Computed values

Q: What does r²SCAN give for monoclinic Cd3ZnS4 (Cm)?
A: The distance from cadmium to the closest atom in its first coordination shell is 2.507 Å and the distance from Cd to its farthest first-shell neighbor is 2.574 Å.

Q: What does r²SCAN give for monoclinic CdSnSi2O6 (C2/c)?
A: The distance from cadmium to the closest atom in its first coordination shell is 2.264 Å and the distance from Cd to its farthest first-shell neighbor is 2.426 Å.

Task: estimate the r²SCAN result for Mg2CdZn3O6 (Cm).
Answer: distance from cadmium to the closest atom in its first coordination shell 2.157 Å and distance from Cd to its farthest first-shell neighbor 2.174 Å

Q: What does PBE+D3(BJ) give for monoclinic CdZnCl4 (C2/m)?
A: The distance from cadmium to the closest atom in its first coordination shell is 2.626 Å and the distance from Cd to its farthest first-shell neighbor is 2.630 Å.

Q: What does PBEsol give for Mg4CdZnAs4 (Pm)?
A: The distance from cadmium to the closest atom in its first coordination shell is 2.667 Å and the distance from Cd to its farthest first-shell neighbor is 3.063 Å.

Task: estimate the PBE result for PtCdC2 (P4/nmm) (remark: doubtful).
Answer: distance from cadmium to the closest atom in its first coordination shell 2.198 Å and distance from Cd to its farthest first-shell neighbor 2.198 Å

Task: estimate the PBE result for monoclinic Mg2Cd3SeTe4 (Cm).
Answer: distance from cadmium to the closest atom in its first coordination shell 2.712 Å and distance from Cd to its farthest first-shell neighbor 2.872 Å

Task: estimate the PBEsol result for CdHg2Te3 (C2).
Answer: distance from cadmium to the closest atom in its first coordination shell 2.800 Å and distance from Cd to its farthest first-shell neighbor 2.914 Å